{"formula": "AgAuCdSiS4", "sg": "I-4", "xc": "AM05", "harmonic average of the effective mass of holes over crystal directions [m0]": 0.804}
{"formula": "Dy2CuGa", "sg": "P4/mmm", "case": "-2.25% strain applied along the [001] axis", "xc": "PBEsol+SOC", "remark": "not the ground state", "computed energy gap [eV]": 0.00}